formula	method	remark	Ea for hopping along the fast-diffusion direction [eV]
single Ru adatom on monolayer h-BN under 3% of biaxial tension	r2SCAN+rVV10	this method missed its lab check on barriers	0.421